With CHGNet 0.3.0 (machine-learned potential), we obtain for a (11-20) slab of dicalcium nitride [R-3m] (film 7.1 angstroms in thickness) a surface energy γ of 0.48 J/m2.

With r2SCAN meta-GGA, we obtain for a (001) slab of GeSiW [Cmcm] (film 4.6 angstroms in thickness) (remark: doubtful: it includes the strain energy of another functional's geometry) a surface energy γ of 1.99 J/m2.

With r2SCAN meta-GGA, we obtain for a (001) slab of neighborite (sodium magnesium fluoride) (film 10.7 angstroms in thickness) a surface energy γ of 0.79 J/m2.

With DFT (PBEsol), we obtain for a (100) slab of Al5Ga [C2/m] (film 12.0 angstroms in thickness) (remark: doubtful: the k-mesh, or the interpolation on it, may be too coarse) a surface energy γ of 1.05 J/m2.

Calculations on a (100) slab of AsCoLi [P4/nmm] (film 9.4 angstroms in thickness) with DFT (PBEsol) (remark: doubtful: it includes the strain energy of another functional's geometry) yield a surface energy γ of 1.25 J/m2.

With AM05, we obtain for the (10-10) surface of MgIn5 [P-62m] (20.2 Å film) (remark: doubtful: it includes the strain energy of another functional's geometry) a surface energy γ of 0.44 J/m2.

Calculations on a (001) slab of rhodium silicide [P2_1/c] (film 7.7 angstroms in thickness) with MS2 (remark: doubtful: it includes the strain energy of another functional's geometry) yield a surface energy γ of 1.74 J/m2.

Calculations on the (010) surface of W5Mo [Cmmm] (8.9 Å film) with PET-MAD-S 1.6 (machine-learned potential) yield a surface energy γ of 3.43 J/m2.

With SevenNet-0 (machine-learned potential), we obtain for the (11-20) surface of Zn2AsBr [R3m] (4.1 Å film) a surface energy γ of 0.09 J/m2.

Calculations on the (10-10) surface of wurtzite AlAs [P63mc] (13.9 Å film) with r2SCAN+D4 (remark: doubtful: it includes the strain energy of another functional's geometry) yield a surface energy γ of 0.87 J/m2.

With DFT (PBE), we obtain for the (010) surface of monoclinic ZrO2 [P21/c] (7.9 Å film) a surface energy γ of 2.19 J/m2. Measurements on ZrO2 (monoclinic, P21/c) find a mean surface energy of 1.9 J/m² (surface enthalpy, derived from calorimetric data).

Calculations on the (100) surface of CsRbGa2S4 [C2] (14.1 Å film) with PBE+D4 (remark: doubtful: it includes the strain energy of another functional's geometry) yield a surface energy γ of 0.25 J/m2.

Calculations on a (0001) slab of Co3Ta [R-3m] (film 16.4 angstroms in thickness) with DFT (PBEsol) yield a surface energy γ of 2.95 J/m2.

With DFT (PBE), we obtain for a (010) slab of NbSi4Y [Amm2] (film 3.7 angstroms in thickness) a surface energy γ of 1.56 J/m2.

With r2SCAN+rVV10, we obtain for a (11-20) slab of CoFeNi [P3m1] (film 6.3 angstroms in thickness) (remark: doubtful: it includes the strain energy of another functional's geometry) a surface energy γ of 2.68 J/m2.

With DFT (PBEsol), we obtain for the (010) surface of Ta2WMo [Immm] (4.6 Å film) a surface energy γ of 2.93 J/m2.

With DFT (PBE), we obtain for the (11-20) surface of KYS2 [R-3m] (10.1 Å film) a surface energy γ of 0.68 J/m2.

Calculations on a (100) slab of o-hafnia [Pca2_1] (film 10.4 angstroms in thickness) with DFT-LDA (remark: doubtful: it includes the strain energy of another functional's geometry) yield a surface energy γ of 1.94 J/m2.

Calculations on a (11-20) slab of hexagonal close-packed rhenium (film 12.4 angstroms in thickness) with PET-MAD-S 1.6 (machine-learned potential) yield a surface energy γ of 3.54 J/m2.

With SevenNet-l3i5 (machine-learned potential), we obtain for a (11-20) slab of lutetium [P6_3/mmc] (film 8.8 angstroms in thickness) a surface energy γ of 0.78 J/m2.

With PET-OMat-S (machine-learned potential), we obtain for a (100) slab of iridium ditelluride [C2/m] (film 10.1 angstroms in thickness) a surface energy γ of 0.52 J/m2.

Calculations on a (11-20) slab of ordered Ga0.4Al0.6Sb0.8As0.2 [R3m] (film 4.3 angstroms in thickness) with PET-MAD-S 1.6 (machine-learned potential) yield a surface energy γ of 0.52 J/m2.

With MACE-MPA-0 (machine-learned potential), we obtain for a (010) slab of Mo2Ta3 [Fmmm] (film 9.2 angstroms in thickness) a surface energy γ of 2.52 J/m2.

With DFT (PBEsol), we obtain for the (100) surface of Mg6SiSnGe [Imm2] (9.2 Å film) (remark: doubtful: it includes the strain energy of another functional's geometry) a surface energy γ of 0.74 J/m2.